monoclinic C₁₄H₁₆B₂FeO₄ [C2/m, No. 12] | r²SCAN+rVV10 | electrons per atom (filled shells, C 2p) 2.9 | band centre from the valence band top (filled shells, C 2p) -5.46 eV | electrons per atom (filled shells, O 2p) 4.6 | band centre from the valence band top (filled shells, O 2p) -5.07 eV
orthorhombic K₂Cu₂Te₅ [Cmcm, No. 63] | r²SCAN+rVV10 | electrons per atom (filled shells, Te 5p) 4.5 | band centre from the Fermi level (filled shells, Te 5p) -2.84 eV
K2Ga2Sn [I4/mmm] | r2SCAN meta-GGA | electrons per atom (filled shells, K 3p) 6.0 | band centre from the Fermi level (filled shells, K 3p) -16.11 eV | electrons per atom (filled shells, Ga 4s) 1.1 | band centre from the Fermi level (filled shells, Ga 4s) -6.93 eV | electrons per atom (filled shells, Ga 4p) 2.2 | band centre from the Fermi level (filled shells, Ga 4p) -3.68 eV
rhombohedral Ti₂Mn₃Fe [R3̄m, No. 166] | r2SCAN meta-GGA | electrons per atom (filled shells, Ti 3d) 2.9 | band centre from the Fermi level (filled shells, Ti 3d) -1.73 eV | electrons per atom (filled shells, Mn 3d) 5.9 | band centre from the Fermi level (filled shells, Mn 3d) -1.94 eV | electrons per atom (filled shells, Fe 3d) 6.9 | band centre from the Fermi level (filled shells, Fe 3d) -2.15 eV
RaY2PdO5 [P4/mbm] | r2SCAN meta-GGA | electrons per atom (filled shells, Y 4d) 1.2 | band centre from the valence band top (filled shells, Y 4d) -2.91 eV | electrons per atom (filled shells, Pd 4d) 8.6 | band centre from the valence band top (filled shells, Pd 4d) -2.40 eV | electrons per atom (filled shells, O 2p) 5.0 | band centre from the valence band top (filled shells, O 2p) -2.46 eV
chalcostibite copper antimony disulphide | r²SCAN+rVV10 | electrons per atom (filled shells, Cu 3d) 9.7 | band centre from the valence band top (filled shells, Cu 3d) -2.03 eV | electrons per atom (filled shells, Sb 5s) 1.8 | band centre from the valence band top (filled shells, Sb 5s) -8.96 eV | electrons per atom (filled shells, Sb 5p) 2.5 | electrons per atom (filled shells, S 3p) 4.7
orthorhombic FeCo₂B [Pnma, No. 62] | r2SCAN meta-GGA | electrons per atom (filled shells, Fe 3d) 6.6 | band centre from the Fermi level (filled shells, Fe 3d) -3.50 eV | electrons per atom (filled shells, Co 3d) 7.8 | band centre from the Fermi level (filled shells, Co 3d) -2.91 eV | electrons per atom (filled shells, B 2p) 2.9 | band centre from the Fermi level (filled shells, B 2p) -4.96 eV
tetragonal Na₂Sc₂Sb₂O [I4/mmm, No. 139] | r2SCAN meta-GGA | electrons per atom (filled shells, Sc 3d) 1.6 | band centre from the Fermi level (filled shells, Sc 3d) -2.71 eV | electrons per atom (filled shells, Sb 5s) 1.7 | band centre from the Fermi level (filled shells, Sb 5s) -8.80 eV | electrons per atom (filled shells, Sb 5p) 4.3 | band centre from the Fermi level (filled shells, Sb 5p) -1.78 eV
monoclinic Rb₂LiTiCl₆ [C2/m, No. 12] | r²SCAN+U+rVV10 | electrons per atom (filled shells, Rb 4p) 6.0 | band centre from the valence band top (filled shells, Rb 4p) -10.20 eV | electrons per atom (filled shells, Ti 3d) 2.4 | electrons per atom (filled shells, Cl 3p) 5.6 | band centre from the valence band top (filled shells, Cl 3p) -3.02 eV
monoclinic Cs₃AcPu₂Te₆ [C2/m, No. 12] | r²SCAN+rVV10 | electrons per atom (filled shells, Cs 5p) 6.0 | band centre from the valence band top (filled shells, Cs 5p) -8.66 eV | electrons per atom (filled shells, Ac 6d) 1.8 | electrons per atom (filled shells, Ac 5f) 0.4 | band centre from the valence band top (filled shells, Ac 5f) -2.45 eV | electrons per atom (filled shells, Pu 6d) 2.0
tetragonal Nd₄Si₂O₇S₃ [I4₁/amd, No. 141] | r2SCAN meta-GGA | electrons per atom (filled shells, S 3p) 4.8 | band centre from the valence band top (filled shells, S 3p) -1.49 eV
BiCuO2 [Immm] | r2SCAN meta-GGA | electrons per atom (filled shells, Bi 6s) 1.8 | band centre from the valence band top (filled shells, Bi 6s) -9.34 eV | electrons per atom (filled shells, Bi 6p) 1.4 | band centre from the valence band top (filled shells, Bi 6p) -4.63 eV | electrons per atom (filled shells, Cu 3d) 9.6 | band centre from the valence band top (filled shells, Cu 3d) -1.74 eV